Computed values

* Sn<sub>4</sub>Ga<sub>3</sub>AlS<sub>4</sub> in #6: r²SCAN+rVV10 mean bond length between the S site and its 3 nearest neighbours 2.299 Å
* SnAl<sub>5</sub>Sr<sub>4</sub> in #38: PBEsol (remark: without LO-TO splitting) highest optical phonon frequency at Γ 353 cm⁻¹